Calculated properties

Within r²SCAN, Zr3Fe4Ge4 (Immm) is found to have a largest spin magnetic moment in an atom-centered sphere of 2.43 Bohr magnetons and an energy of the lowest competing magnetic order relative to the lowest altermagnetic order of -10 meV per magnetic atom.

NbWMn4 (F-43m) was studied in r²SCAN, where its largest spin magnetic moment in an atom-centered sphere equals 2.89 Bohr magnetons and its energy of the lowest competing magnetic order relative to the lowest altermagnetic order equals -2.5 meV per magnetic atom.

Li3NpS4 (P2/c) was studied in r²SCAN, where its largest spin magnetic moment in an atom-centered sphere equals 2.35 Bohr magnetons.

LiAgMnCl4 (Imma) was studied in r²SCAN+U, where its largest spin magnetic moment in an atom-centered sphere equals 4.49 Bohr magnetons and its energy of the lowest competing magnetic order relative to the lowest altermagnetic order equals -2.0 meV per magnetic atom.